Computed values

When HS<sub>2</sub>Sb [Pnma] is calculated with r2SCAN+rVV10, the H quadrupolar coupling constant C<sub>Q</sub> (absolute value) is 0.144 MHz and the maximum hydrogen nuclear quadrupole resonance (NQR) frequency is 0.109 MHz.
When O<sub>6</sub>Pb<sub>2</sub>SbY [C2/c] is calculated with DFT-r2SCAN, the Sb quadrupolar coupling constant C<sub>Q</sub> (absolute value) is 45.6 MHz and the maximum antimony nuclear quadrupole resonance (NQR) frequency is 13.5 MHz.